Calculated properties

- CaPt2Ga2 in #139: r2SCAN, from the optical spectrum Drude plasma energy ħω_p 6.17 eV
- Li2Sb in P-62m, wavelength: 555, thickness: 10: PBEsol, from the optical spectrum Drude plasma energy ħω_p 4.97 eV
- OsB in #187: r2SCAN+rVV10, from the optical spectrum Drude plasma energy ħω_p 6.61 eV
- CaZrSe2 in R-3m: r2SCAN, from the optical spectrum Drude plasma energy ħω_p 4.30 eV
- LuPt2Al2 in #139: r2SCAN, from the optical spectrum Drude plasma energy ħω_p 6.42 eV
- ScPt2Si in Cmcm: r2SCAN+rVV10, from the optical spectrum Drude plasma energy ħω_p 3.77 eV
- BaZr2SbTe5 in #44: r2SCAN+rVV10, from the optical spectrum Drude plasma energy ħω_p 3.81 eV
- SrAgCl in #129: r2SCAN, from the optical spectrum Drude plasma energy ħω_p 2.62 eV
- Heusler ScPt2Al: r2SCAN, from the optical spectrum Drude plasma energy ħω_p 6.45 eV
- KZr3C2O2 in R-3m, wavelength: 633, thickness: 10: PBEsol, from the optical spectrum Drude plasma energy ħω_p 3.75 eV
- Li2Sn5 in #127, wavelength: 633, thickness: 10: r2SCAN+rVV10, from the optical spectrum Drude plasma energy ħω_p 7.70 eV
- rutile IrO2: r2SCAN, from the optical spectrum Drude plasma energy ħω_p 3.89 eV